DFT results

| formula | system | method | remark | result |
|---|---|---|---|---|
| dmap elimination, SiIOCH(CH2N(CH3)2)(CH3)* → dmap* + SiI*, on Ni/Si-terminated NiSi(010) (b < a < c axis convention) | dmap: 1-dimethylamino-2-propoxide | optB88-vdW//rev-vdW-DF2 | the same calculation in rev-vdW-DF2 missed its lab check; the saddle has no imaginary mode on a rigid slab | forward barrier E_a,fwd, referenced to the adsorbed reactant 0.11 eV |
| decomposition of surface-bound (CH3)3CNH2 to surface-bound CH3C(CH2)(CH3)NH2 and H on Ru(0001) with 9.8 coadsorbed O atoms per nm² | 1.02 nm² surface supercell | optB88-vdW//rev-vdW-DF2 | the same calculation in rev-vdW-DF2 missed its lab check on clean surfaces' barriers | forward barrier E_a,fwd, referenced to the adsorbed reactant 0.95 eV; transition-state energy relative to that on the clean surface, both referenced to the gas phase -0.05 eV |
| chlorine loss from adsorbed Ti(CH3)Cl3 (Ti(CH3)Cl3* → Ti(CH3)Cl2* + Cl*) on the Si-terminated C54-TiSi2(111) slab carrying 8.8 preadsorbed CH3/nm² | 1.36 nm² surface supercell | optB88-vdW//rev-vdW-DF2 | the same calculation in rev-vdW-DF2 missed its lab check on clean surfaces' barriers; the surface itself rearranges; an adsorbed state may be short-lived; it may split as it lands; the barrier may be too high, as the path starts above the reactants' lowest state; the layer rearranges into a higher form than its reference, and a lower one may exist; may include a further rebuilding of the surface | forward barrier E_a,fwd, referenced to the adsorbed reactant 2.16 eV |
| HCOOH* dissociation to COOH* and H* on the Ir(111) surface at a Cp precoverage of 1.9 nm⁻² | 1.61 nm² surface supercell | RPBE//rev-vdW-DF2 | the layer has a lower arrangement that the search missed; the reactant is unbound in this method, so this means little | forward barrier E_a,fwd, referenced to the adsorbed reactant 0.32 eV |
| dissociation of adsorbed Al(C2H5)3 into adsorbed Al(C2H5)2 and C2H5 on the Al/Ni-terminated NiAl(110) surface bearing 0.6 N,N'-diisopropylacetamidinate (iPr-amd) per nm² | 1.64 nm² cell, iPr-amd: N,N'-diisopropylacetamidinate | optB88-vdW//rev-vdW-DF2 | the same calculation in rev-vdW-DF2 missed its lab check on clean surfaces' barriers | forward barrier E_a,fwd, referenced to the adsorbed reactant 0.36 eV; transition-state energy relative to the gas-phase reactant -1.07 eV |
| *RhCl(PF3)2 → *Rh(PF3)2 + *Cl on CH3*-precovered Rh(211), 7.9 CH3* nm⁻² | 1.78 nm² surface supercell | optB88-vdW//rev-vdW-DF2 | the same calculation in rev-vdW-DF2 missed its lab check on clean surfaces' barriers; the layer rearranges into a higher form than its reference, and a lower one may exist; a pose with a barely broken bond is lower; an adsorbed state may be short-lived; the barrier may be too high, as the path starts above the reactants' lowest state; the saddle has no imaginary mode on a rigid slab; the search may have missed a lower arrangement of the layer | forward barrier E_a,fwd, referenced to the adsorbed reactant 0.55 eV |
| cyclo[CH2CH2CH2CHCH]* + * → cyclo[CH2CH2CHCHCH]* + H* on Ti5Si3(0001) (Si/Ti-terminated) | - | rev-vdW-DF2 | this method missed its lab check; the program warned about an electronic state | forward barrier E_a,fwd, referenced to the adsorbed reactant 0.68 eV; transition-state energy relative to the gas-phase reactant -1.31 eV |
| reaction Co(iPr-amd)2* → Co(iPr-amd)* + iPr-amd* on Co/Si-terminated CoSi(100) precovered with 14.1 Si per nm² | 1.56 nm² cell, iPr-amd: N,N'-diisopropylacetamidinate | RPBE//rev-vdW-DF2 | the barrier may be far too high, as the path may not begin at the reactant's lowest pose; the path may rise further; only an estimate, as no saddle converged; may be bound too weakly, as this method favours another spin; the reactant is unbound in this method, so this means little | forward barrier E_a,fwd, referenced to the adsorbed reactant 0.38 eV |